Computed values

| Compound | Symmetry | System | Theory | Remark | Relative energy vs. the R3 ordering with 100% heteroatomic pairs [meV/atom] |
|---|---|---|---|---|---|
| NaLiTa2O6 | R3 | R3 order with 23% unlike pairs | DFT (r2SCAN) | - | 204.7 |
| magnesium scandium tungsten oxide (Mg<sub>2</sub>ScWO<sub>6</sub>) | R3, No. 146 | R3 order with 75% unlike pairs | WC | doubtful: it includes the strain energy of another functional's geometry | 5.175 |
| potassium scandium bismuth oxide (KScBi<sub>2</sub>O<sub>6</sub>) | R3, No. 146 | R3 order with 38% unlike pairs | DFT (r2SCAN) | - | -11.60 |
| zinc aluminum tin oxide (ZnAl<sub>2</sub>SnO<sub>6</sub>) | R3, No. 146 | R3 order with 46% unlike pairs | rigid-ion Morse (force field) | - | -34.23 |
| NaLu2NbO6 | R3 | R3 order with 12% unlike pairs | B3PW91 | doubtful: it includes the strain energy of another functional's geometry | 136.4 |
| potassium scandium thallium chloride (K<sub>2</sub>ScTlCl<sub>6</sub>) | R3, No. 146 | R3 order with 20% unlike pairs | DFT (r2SCAN) | - | -3.283 |
| cadmium chromium vanadium oxide (CdCr<sub>2</sub>VO<sub>6</sub>) | R3, No. 146 | R3 order with 12% unlike pairs | DFT (r2SCAN) | doubtful: the run may have ended in a false, metastable or unconverged electronic or spin state | 4.963 |
| lithium scandium bismuth oxide (LiSc<sub>2</sub>BiO<sub>6</sub>) | R3, No. 146 | R3 order with 12% unlike pairs | r²SCAN+D3(BJ) | - | 66.07 |